| formula | symmetry | case | method | remark | result |
|---|---|---|---|---|---|
| SSe7Ta2W2 | P3m1, No. 156 | neutral Se(Ta) defect (site 2 of 2), 36-atom cell | r2SCAN+D3(BJ) | - | average outward movement of the atoms coordinating the defect site 0.155 Å; maximum host-atom displacement Δr_max 0.193 Å |
| SrPdGe3 | I4mm | neutral Sr vacancy, 25-atom cell | r2SCAN meta-GGA | - | average outward movement of the atoms coordinating the defect site -0.035 Å; maximum host-atom displacement Δr_max 0.085 Å |
| BrLa5Sn3 | P63/mcm, No. 193 | neutral Vac(La) defect (7-fold site), 36-atom cell | r2SCAN meta-GGA | - | average outward movement of the atoms coordinating the defect site 0.105 Å; maximum host-atom displacement Δr_max 0.244 Å |
| In2MgO6Sn | R3, No. 146 | neutral Vac(Sn) defect, 40-atom cell | r2SCAN meta-GGA | - | average outward movement of the atoms coordinating the defect site 0.226 Å; maximum host-atom displacement Δr_max 0.262 Å |
| Ge2Pd3Pt3Si | P3, No. 143 | neutral Vac(Pt) defect, 27-atom cell | GGA-PBEsol | - | average outward movement of the atoms coordinating the defect site -0.100 Å; maximum host-atom displacement Δr_max 0.239 Å |
| FeMn2Sn | F-43m, No. 216 | neutral Mn(Fe) defect, 32-atom cell | GGA-PBEsol | doubtful | average outward movement of the atoms coordinating the defect site 0.022 Å; maximum host-atom displacement Δr_max 0.024 Å |
| CaSe8Y6 | Fm-3m, No. 225 | neutral Vac(Ca) defect, 60-atom cell | r2SCAN meta-GGA | - | average outward movement of the atoms coordinating the defect site -0.004 Å; maximum host-atom displacement Δr_max 0.070 Å |
| Eu2IP | R-3m, No. 166 | neutral Vac(I) defect, 28-atom cell | GGA-PBEsol | - | average outward movement of the atoms coordinating the defect site -0.026 Å; maximum host-atom displacement Δr_max 0.033 Å |
| CsNiF3 | R3m | neutral Cs vacancy (site 1 of 2), 30-atom cell | r2SCAN meta-GGA | doubtful: the cell, or its vacuum, may be too small for this result | average outward movement of the atoms coordinating the defect site 0.020 Å |
| C6Cs2FeMgN6 | Fm-3m, No. 225 | neutral Vac(C) defect, 32-atom cell | GGA-PBEsol | - | average outward movement of the atoms coordinating the defect site -1.022 Å; maximum host-atom displacement Δr_max 1.022 Å |
| PtS10Sn4 | P-3m1, No. 164 | neutral Vac(S) defect (site 2 of 5), 45-atom cell | r2SCAN+D3(BJ) | - | average outward movement of the atoms coordinating the defect site 0.044 Å; maximum host-atom displacement Δr_max 0.669 Å |
| Se4TeZr | C2/m, No. 12 | neutral Vac(Te) defect, 36-atom cell | r2SCAN+D3(BJ) | doubtful: the cell, or its vacuum, may be too small for this result | average outward movement of the atoms coordinating the defect site 0.062 Å; maximum host-atom displacement Δr_max 1.042 Å |
| AlTi2Zn | P4/mmm, No. 123 | neutral Ti(Zn) defect, 32-atom cell | r2SCAN meta-GGA | - | average outward movement of the atoms coordinating the defect site 0.007 Å; maximum host-atom displacement Δr_max 0.025 Å |
| AuInY | P31m, No. 157 | neutral In(Y) defect, 27-atom cell | r2SCAN meta-GGA | - | average outward movement of the atoms coordinating the defect site 0.003 Å; maximum host-atom displacement Δr_max 0.081 Å |
| Al2InIr2NiTi3 | Amm2, No. 38 | neutral Vac(Al) defect, 27-atom cell | r2SCAN meta-GGA | - | average outward movement of the atoms coordinating the defect site -0.062 Å; maximum host-atom displacement Δr_max 0.218 Å |
| Ag3Ba2Bi4Y | P-4m2, No. 115 | neutral Vac(Ba) defect, 30-atom cell | r2SCAN meta-GGA | - | average outward movement of the atoms coordinating the defect site -0.009 Å; maximum host-atom displacement Δr_max 0.104 Å |